When La2Pd5Au12 (R-3m) is calculated with r2SCAN, the density is 14.59 g/cm³, the energy above competing phases is 30 meV/atom, the cohesive energy is 4.08 eV/atom and the states at Fermi level is 0.34 per eV per atom.

We ran r2SCAN on Ga7N6 (R3m) and found that its density is 6.11 g/cm³, its energy above competing phases is 33 meV/atom, its cohesive energy is 4.31 eV/atom and its states at Fermi level is 0.02 per eV per atom.

When cubic perovskite TcSrO3 is calculated with r2SCAN, the density is 6.24 g/cm³, the energy above competing phases is 10 meV/atom and the cohesive energy is 5.73 eV/atom.

When rhombohedral SnNa2GeI3Br3 (R3) is calculated with r2SCAN+rVV10, the density is 4.02 g/cm³, the energy above competing phases is 78 meV/atom and the cohesive energy is 2.80 eV/atom.

We ran r2SCAN on cubic Sc8AsSe7 (Fm-3m) and found that its density is 5.02 g/cm³, its energy above competing phases is 18 meV/atom, its cohesive energy is 5.10 eV/atom and its states at Fermi level is 0.56 per eV per atom.

We ran r2SCAN+rVV10 on cubic In3BrCl3 (Pm-3m) and found that its density is 4.08 g/cm³, its energy above competing phases is 223 meV/atom, its cohesive energy is 2.75 eV/atom and its states at Fermi level is 0.36 per eV per atom.

When tetragonal GaRh2TaGe4 (P-4n2) is calculated with PBEsol, the density is 9.84 g/cm³, the energy above competing phases is 120 meV/atom and the states at Fermi level is 0.34 per eV per atom.

When LiAlTe2 (I-42d) is calculated with r2SCAN+rVV10, the density is 4.05 g/cm³, the energy above competing phases is -56 meV/atom and the cohesive energy is 3.42 eV/atom.

We ran r2SCAN on rhombohedral SiBO3F (R3) and found that its density is 1.88 g/cm³, its energy above competing phases is 34 meV/atom and its cohesive energy is 6.25 eV/atom.

When cubic CoSbSe (P213) is calculated with r2SCAN+rVV10, the density is 8.06 g/cm³, the energy above competing phases is 20 meV/atom and the cohesive energy is 3.80 eV/atom. Measurements on CoSbSe (marcasite type, Pnnm) find a density of 7.68 g/cm³ (298 K, X-ray density).

We ran PBEsol on orthorhombic In2CdPtPd2 (Pmc21) and found that its density is 12.20 g/cm³, its energy above competing phases is 25 meV/atom and its states at Fermi level is 0.36 per eV per atom.

We ran r2SCAN+rVV10 on RbK2Na9Bi4 (P4/mmm) and found that its density is 4.26 g/cm³, its energy above competing phases is 7 meV/atom and its cohesive energy is 1.95 eV/atom.

We ran r2SCAN on orthorhombic Ru4Ag3Te8SeCl (Pmn21) and found that its density is 7.91 g/cm³, its energy above competing phases is 60 meV/atom, its cohesive energy is 3.61 eV/atom and its states at Fermi level is 0.03 per eV per atom.

We ran r2SCAN on hexagonal Ta2TmB6 (P6/mmm) and found that its density is 11.34 g/cm³, its energy above competing phases is 41 meV/atom and its states at Fermi level is 0.20 per eV per atom.

When Ti23MoN25Br12F11 (Pmm2) is calculated with r2SCAN+rVV10, the density is 3.88 g/cm³, the energy above competing phases is 71 meV/atom and the cohesive energy is 5.66 eV/atom.

We ran r2SCAN on orthorhombic Ti3LaCa2N6 (Pmmn) and found that its density is 4.60 g/cm³, its energy above competing phases is 11 meV/atom, its cohesive energy is 5.90 eV/atom and its states at Fermi level is 0.16 per eV per atom.

We ran r2SCAN on tetragonal TiPb2O4 (P42/mbc) and found that its density is 7.67 g/cm³, its energy above competing phases is 22 meV/atom and its cohesive energy is 5.23 eV/atom.

When orthorhombic SnIn2ZnN4 (Pmn21) is calculated with r2SCAN+rVV10, the density is 6.78 g/cm³, the energy above competing phases is 6 meV/atom and the cohesive energy is 3.85 eV/atom.

We ran r2SCAN+rVV10 on KAuS (C2/m) and found that its density is 5.11 g/cm³, its energy above competing phases is 30 meV/atom and its cohesive energy is 3.42 eV/atom.